O vacancy near the interface of an amorphous HfO2 layer on a WSe2 monolayer, interface 1, 3.2 Å into a-HfO2, site CN = 3 (Hf), εF at VBM of ML-WSe2, μ set by the O2 molecule by HSE06+D3(BJ) (remark: one site in one model; a nearby site is lower; a lower state of another sort isn't counted; the defect moves or rebonds away from this site; a lower structure may be missing; not checked against measurements) -> formation energy (charge +2) 2.94 eV
Ir(111) surface carrying 3.9 adsorbed oxygen atoms per nm², with no termination before adsorption, reaction 1/2 O2(g) → O(surface), 0.76 nm² surface cell by r²SCAN+rVV10 (remark: this method missed its lab check) -> mean reaction energy (from zero up to this coverage) -1.93 eV, mean reaction energy (from 1.3 per nm² up to this coverage) -1.89 eV
MgCl2(10-14) surface, ligand transfer Cl* + Hdmae → dmae* + HCl (dmae = 2-dimethylaminoethoxide), which hands dmae to a top Mg atom (originally bonded to 5 Cl), 1.56 nm² surface cell by rev-vdW-DF2//r²SCAN+rVV10 (remark: not checked against measurements; the product has a lower form) -> reaction energy (from the separated reactants to the separated products) -0.37 eV, desorption energy of the gaseous product 0.29 eV
diffusion of the Ni self-interstitial along the coincidence interface of NiAl(110) with O-terminated α-quartz SiO2(0001), matched at 15:8 surface cells, rotated by 30°, SiO2 strained by 2.9% and 0.8% by DFT (r2SCAN) (remark: this method missed its lab check; an idealized interface; metastable, as the host can rebuild around the defect) -> segregation energy from the same defect in bulk NiAl (negative if bound) -3.82 eV
trigonal Ta2C (space group P-3m1), Rh diffusing by the vacancy mechanism, substituting for Ta, as a complex with a vacant Ta site by DFT (r2SCAN) -> magnetic moment of Rh (at the transition state) 0 μB, relaxation volume (at the transition state) -6.0 Å³, shortest Rh-C distance (at the transition state) 2.21 Å, shortest Rh-Ta distance (at the transition state) 2.70 Å
anatase-phase TiO2 in which 1 Ga and 1 V replace Ti atoms in a cell of 16 formula units, space group P1, fully optimized lattice, most stable atomic arrangement found by r²SCAN+rVV10 (remark: not checked against measurements) -> effective coordination number of V 5.2, largest displacement of V from its ideal site 0.20 Å, mean bond length of Ga 1.964 Å, shortest bond of Ga 1.920 Å, effective coordination number of Ga 5.7, largest displacement of Ga from its ideal site 0.05 Å
low-density a-InGaZnO4 model with ρ = 4.75 g·cm⁻³, O atom (neighbours In at 2.13 Å (which has 4 O), In at 2.13 Å (5 O), Zn at 2.17 Å (4 O), In at 2.27 Å (5 O); 2.28 Å from the defect) at an O vacancy (charge +2; the missing O was bonded to 3 In and 1 Ga; nearest metals In at 2.4 Å, In at 2.6 Å, Ga at 2.7 Å, In at 3.0 Å and Zn at 3.6 Å), spectral broadening 1 eV, measured ZnO peak used as the energy calibration standard by r²SCAN with a full core hole (remark: not checked against measurements; a learned potential made the glass; the structure isn't a minimum in HSE06; includes a lasting rearrangement of the glass) -> peak cross-section of the O K-edge absorption (1st of 3 peaks) 1.12 Mb, peak cross-section of the O K-edge absorption (2nd of 3 peaks) 0.71 Mb, peak cross-section of the O K-edge absorption (3rd of 3 peaks) 0.58 Mb
beta-Ga2O3 (space group C2/m), Be on Ga's site next to In on Ga's site, charge +1, spin 1, on the Ga site with 4 O at a mean 1.84 Å and the Ga site with 6 O at a mean 2.00 Å, about C1 symmetry, nucleus: O with 1 Be at 1.76 Å, 1 Ga at 2.16 Å and 1 In at 2.26 Å, with the most spin by hybrid DFT (HSE06) -> isotropic ¹⁷O hyperfine coupling a -28.1 MHz, axial ¹⁷O hyperfine coupling b (A∥ = a + 2b) -64.9 MHz, quadrupole coupling eQVzz/h of ¹⁷O -14.0 MHz, field-gradient asymmetry η 0.21, net spin on the atom (in its Voronoi cell) 0.916 electrons, net s spin on the atom (in its PAW sphere) 0.014 electrons
CH3C(O)O* + O* → CH2C(O)O* + OH* on Rh(100) by rev-vdW-DF2 -> C-H distance in the transition state (breaking bond) 1.47 Å, H-O distance in the transition state (forming bond) 1.18 Å, magnitude of the transition state's imaginary frequency (rigid slab) 1185 cm-1, net Bader charge on the adsorbate in the transition state -1.33 e, zero-point correction to the forward barrier -0.13 eV
hydrogen interstitial defect in amorphous In-Ga-Zn oxide of metal composition In:Ga:Zn = 1:1:2, N = 162 atoms, sample 2, EF − E_CBM = 0, with respect to ½H2 by DD-PBE0 (remark: a learned potential made the glass; not checked against measurements) -> formation energy at the most stable site (charge +1) -0.42 eV
amorphous In2O3, In atom (bonded to 6 O; 2.15 Å from the defect) at an O vacancy (charge +2; the missing O was bonded to 4 In; nearest metals In at 2.1 Å, In at 2.3 Å, In at 2.6 Å, In at 2.7 Å and In at 3.3 Å) by LAK on r²SCAN geometries (remark: such values missed their lab check, which had only other elements; a learned potential made the glass) -> quadrupole coupling C_Q of ¹¹⁵In -187 MHz
cubic TaKO3 (space group Pm-3m), cubic perovskite structure, relaxed shear deformation along [110] on (001) by DFT (r2SCAN) (remark: past the first instability in r2SCAN) -> distance between the K-O neighbours that the load stretches most (at 28% shear strain) 3.141 Å, distance between the K-O neighbours that the load stretches most (at 31.5% shear strain) 3.190 Å, distance between the K-O neighbours that the load stretches most (at 35% shear strain) 3.241 Å, distance between the K-O neighbours that the load stretches most (at 38.5% shear strain) 3.300 Å, distance between the K-O neighbours that the load stretches most (at 42% shear strain) 3.364 Å, distance between the K-O neighbours that the load stretches most (at 45.5% shear strain) 3.434 Å
bixbyite Y2O3, H–Hf defect pair (H_i–Hf_Y), charge +1, spin 1/2, on the Y site with 6 O at a mean 2.28 Å, about C1 symmetry, nucleus: O with 4 Y at 2.24 to 2.33 Å and 1 H at 2.52 Å, 2.52 Å from the atom with the most spin by r²SCAN on HSE06 geometries (remark: this charge is never the stable one; in a test radical the isotropic part was over 25% off the all-electron value) -> isotropic ¹⁷O hyperfine coupling a -15.3 MHz, axial ¹⁷O hyperfine coupling b (A∥ = a + 2b) -9.36 MHz
surface reaction H2O* + F* → HF* + OH* on an Al/Cu-terminated θ-CuAl2(101) slab by r²SCAN+rVV10//rev-vdW-DF2 (remark: the same calculation in rev-vdW-DF2 missed its lab check; a lower minimum lies just before the saddle) -> activation barrier from the separately adsorbed reactants 0.76 eV
otherwise clean Si0.5Ge0.5(001)-2×1, strained to the lattice of Si (−2.0%), reaction BCl* → B* + Cl* (decomposition of an adsorbed fragment; the group's Cl moves to a surface Ge atom that is bonded to its site) bridging neighbouring atoms of two dimers in one row (Si and Si), 2.36 nm² cell by RPBE//r²SCAN+rVV10 (remark: not checked against measurements; one random arrangement of the alloy; the reference surface relaxed to a lower form) -> reaction energy (to the product, at the best site found) 0.36 eV
polar orthorhombic (Pca21) HfO2 with N on 1.56% of the anion sites and H on 1.56% of the anion sites, stress-free, Hf32O62NH cell, uniform polarization reversal through the tetragonal structure by DFT (r2SCAN) (remark: the same calculation in r2SCAN+rVV10 missed its lab check; real films switch at far lower fields) -> intrinsic coercive field from the path's steepest slope (forward) 18.6 MV/cm, intrinsic coercive field from the path's steepest slope (backward) 17.8 MV/cm
NiCl2 + HBr → NiHBrCl2 (gas phase, oxidative addition) by ωB97M-V on a saddle from the learned potential OrbMol-v2 (remark: not checked against measurements; DFT didn't confirm this saddle) -> transition-state electronic energy relative to the separated reactants (triplet path) 224.6 kJ/mol
hydroxylated (0001) surface of α-Al2O3 at a bridging OH coverage of 15.3 nm⁻², band of the O-H stretch of hydrogen-bonded OH bonded to two Al and Ru (the lower in wavenumber of 2 such; one mode per cell) at the reacting site after the step O-H* + RuCp2 → O-Ru(C5H5)* + CpH, cell area 1.4 nm² by rev-vdW-DF2 (remark: the product may have lower forms) -> mean length of the stretching bonds 0.991 Å
insertion reaction Pt(CH3)2(CO)2 + SiCl2 → Pt(SiCl2CH3)(CH3)(CO)2 in the gas phase by ωB97X-D3(BJ) -> Pt-C distance (reacting bond in the first reactant) 2.09 Å, Pt-C Mayer bond order (reacting bond in the first reactant) 0.88, Hirshfeld charge on the Pt in the first reactant 0.27 e
an N dangling bond (backed by two Si) with Se in place of the N near the interface of Si3N4 on the polar faces of Al0.25Ga0.75N, 3.3 Å into the amorphous Si3N4 from interface 1, the metal face, (0001), of Al0.25Ga0.75N against Si3N4 by HISS (remark: one site in one model; includes a wider rearrangement of the stack; the same calculation in HSE06 missed its lab check) -> transition level above valence band of Al0.25Ga0.75N (0/-2) 4.34 eV
tetragonal HfSiO4 (space group I41/amd), La–Al defect pair (La_Hf–Al_Si), charge -1, spin 1/2, about C1 symmetry, nucleus: Al with 4 O at 1.69 to 1.75 Å, part of the defect, 1.75 Å from the atom with the most spin by r²SCAN on HSE06 geometries -> quadrupole coupling eQVzz/h of ²⁷Al -10.9 MHz, net spin on the atom (in its Voronoi cell) -0.009 electrons
hydroxylated m-HfO2(-111) with 2.3 terminal OH, 2.3 bridging OH and 2.3 H2O per nm², Sn atom (in C8H25N4Sn; bonded to 4 N, and to 2 O of the surface) of reacted Sn(NMe2)4 (turned into C8H25N4Sn (with H from the slab, on Hf and O)), 0.76 nm⁻² coverage by r²SCAN ΔSCF on r²SCAN+rVV10 geometries (remark: not checked against measurements; other products may be lower) -> core-level Sn 3d5/2 binding-energy shift (relative to Sn bonded to 4 N in gaseous Sn(NMe2)4) -0.22 eV, initial-state part of the Sn 3d5/2 shift (relative to Sn bonded to 4 N in gaseous Sn(NMe2)4) 0.68 eV, final-state (screening) part of the Sn 3d5/2 shift (relative to Sn bonded to 4 N in gaseous Sn(NMe2)4) -0.90 eV
adsorbate-free W (110) facet, C atom (bonded to 3 H and C) of intact adsorbed BuSH, 0.88 nm⁻² coverage by r²SCAN ΔSCF on r²SCAN+rVV10 geometries (remark: not checked against measurements; at best metastable, as a reacted form is lower; the hole is probably overscreened in this small cell) -> core-level C 1s binding-energy shift (relative to C bonded to 3 H and C in gaseous BuSH, after adding the adsorbate-free surface's work function) -0.78 eV, final-state (screening) part of the C 1s shift (relative to C bonded to 3 H and C in gaseous BuSH, after adding the adsorbate-free surface's work function) -1.55 eV
cubic TaN (space group Fm-3m), free-standing (100) nanofilm (thickness 1.32 nm), number of atomic layers N = 6 by RPBE on rescaled r²SCAN geometries (remark: this method missed its lab check on elements' work functions) -> work function 2.97 eV
SiBrN(CH3)2(ads) → SiN(CH3)2(ads) + Br(ads) on clean Si-terminated ZrSi2(021), axes c < a < b by rev-vdW-DF2 (remark: the barrier may be too low, as DFT didn't follow the whole path) -> Si-Br distance in the transition state (breaking bond) 3.03 Å, magnitude of the transition state's imaginary frequency (rigid slab) 10 cm-1, net Bader charge on the adsorbate in the transition state -0.50 e, zero-point correction to the forward barrier -0.01 eV
3C-SiC (space group F-43m), Cr replacing C, net charge +2 e, 2 unpaired e⁻, Cr relaxed off-site as in an interstitial-vacancy complex by DFT (PBEsol) (remark: from a small supercell, whose images affect the defect strongly; the force constants are rough; sensitive to a small gap between the defect's levels) -> stretching force constant between Cr and C (the 2 nearest C among the neighbors of Cr and of its starting site) 8.6 eV/Å², stretching force constant between Cr and C (the 3rd nearest C among the neighbors of Cr and of its starting site) 8.7 eV/Å², stretching force constant between Cr and Si (the 2 nearest Si among the neighbors of Cr and of its starting site) 11.7 eV/Å², stretching force constant between Cr and Si (the 3rd nearest Si among the neighbors of Cr and of its starting site) 10.8 eV/Å², stretching force constant between Cr and Si (the 4th nearest Si among the neighbors of Cr and of its starting site) 7.3 eV/Å², stretching force constant between Cr and Si (the 5th to 6th nearest Si among the neighbors of Cr and of its starting site) 6.2 eV/Å²
amorphous multicomponent oxide with In, Ga and Zn cations in a mole ratio of 2:3:1, Ga atom (neighbours O at 1.84, 1.84 and 1.86 Å; H at 1.67 Å; nearest metal Ga at 3.01 Å; 1.67 Å from the defect) at interstitial H (charge -1; as H on metal; nearest metals Ga at 1.7 Å, Zn at 1.7 Å, Ga at 2.5 Å, In at 3.5 Å and In at 3.6 Å) by HSE06 ΔSCF on r²SCAN geometries (remark: not checked against measurements; a learned potential made the glass; usually not the lowest form at this charge; includes a lasting rearrangement of the glass; without the cell's charged background, about 0.2 eV higher per unit of positive charge) -> core-level Ga 2p binding-energy shift (relative to its element's mean in the defect-free film) 0.12 eV
decomposition of adsorbed SiHN(C(CH3)(NCH3))(CH3) to adsorbed N,N'-dimethylacetamidinate and adsorbed SiH over the Co/Si-terminated (110) surface of CoSi2, Me-amd: N,N'-dimethylacetamidinate by harmonic transition-state theory on optB88-vdW//rev-vdW-DF2 (remark: the same calculation in rev-vdW-DF2 missed its lab check on barriers; the barrier may be too low, as DFT didn't follow the whole path; an earlier saddle may be higher) -> log10 of the forward rate constant in s⁻¹ (200 °C) 8.3, log10 of the forward rate constant in s⁻¹ (300 °C) 9.2, log10 of the forward rate constant in s⁻¹ (400 °C) 9.9, log10 of the backward rate constant in s⁻¹ (300 °C, per site at unit coverages) 4.7
zero-bias junction of w-Al0.67Sc0.33N(0001) with Ti-terminated TiN(111) on both sides, 8 cation planes thick, ordered alloy with zigzag chains of the rarer cation, rock-salt TiN strained to fit the film, single domain, with 1/3 F added for each outermost cation at its top interface by r²SCAN+rVV10 (remark: not checked against measurements; the electrode is strained by up to 5.6%; an interface reacted; a band edge is near the Fermi level in r2SCAN+rVV10, so carriers may spill into the film; such voltages were far off in lab checks, mostly with the wrong sign) -> built-in voltage (top electron barrier minus bottom, at zero displacement field) -0.37 V
cubic Al2Pt (space group Fm-3m), Mg dissolved, chemical potentials bounded by the elemental phases or spontaneous vacancy formation, competing compounds not considered by optB86b-vdW on r²SCAN geometries (remark: the same calculation in r2SCAN missed its lab check) -> equilibrium activation energy of diffusion by Al vacancies, from its most stable site (Pt-rich) 1.83 eV, equilibrium activation energy of diffusion by Al vacancies, from its most stable site (Al-rich) 3.16 eV
Y-doped rocksalt ZnO with Y on 4.17% of cation sites and charge-compensating cation vacancies on 2.08%, fully relaxed Zn45Y2O48 supercell, one special quasi-random structure by DFT (PBEsol) (remark: not checked against measurements) -> lattice constant a 4.289 Å
parallel-stacked CdI2-type ZnBr2-on-ZrS2 bilayer, AbC BcA, atomic planes listed from the bottom, A/B/C for anions, layers strained to share one in-plane unit cell by r²SCAN+rVV10 (remark: not checked against measurements) -> energy relative to AbC AbC stacking 9.14 meV per unit cell, interlayer spacing between the facing atomic planes 3.215 Å, electrostatic potential step (vacuum above minus below) 55.9 mV, interlayer shear mode of rigid layers 13.4 cm-1, interlayer breathing mode of rigid layers 33.0 cm-1, electron transfer from the lower layer to the upper -1.65 ×10¹² cm⁻²